Simulation summary

compound & symmetry & system & method & remark & result \\
\hline
W₂SeTe₃ & Cm, No. 8 & freestanding sheet, number of layers: 1 & rVV10 & doubtful & electron affinity 3.64 eV \\
Hf₂Ti₃Rh & R-3m, No. 166 & v_Hf×, 24-atom host supercell & DFT (r2SCAN) & - & density of states within about 0.4 eV of the Fermi level 1.244 states/eV per atom \\
HfNbN2 & Pbcm & - & BEEF-vdW & - & density of states within about 0.4 eV of the Fermi level 0.317 states/eV per atom \\
Sc₂Pt₂In (101) surface & P4/mbm, No. 127 & 12.1 Å thick layer & DFT (r2SCAN) & - & work function 3.50 eV \\
Sc₂SbTe (11-20) surface & P6₃/mmc, No. 194 & 6.1 Å thick layer & hybrid DFT (HSE06) & - & work function 3.77 eV \\
half-Heusler TiNiSb & - & Pb_Sb, sublattice concentration 1/8 & vdW-DF2 & - & density of states within about 0.4 eV of the Fermi level 1.463 states/eV per atom \\
Cr₂FeAl & F-43m, No. 216 & - & DFT (PBEsol) & doubtful & lattice constant a 5.685 Å \\
MnRhTe (110) surface & F-43m, No. 216 & 6.4 Å thick layer & DFT (PBEsol) & - & density of states within about 0.2 eV of the Fermi level 0.459 states/eV per atom; spin polarisation near the Fermi level 88.50 %; largest spin moment on one atom 3.865 μB \\